First-principles data

RPBE//rev-vdW-DF2 gives the HCO/Ru(0001) adsorption system (remark: the same calculation in rev-vdW-DF2 missed its lab check; some starts fell apart, so it may be short-lived) a formation energy w.r.t. CH₄(g) + H₂O(g) + H₂(g) of 1.88 eV.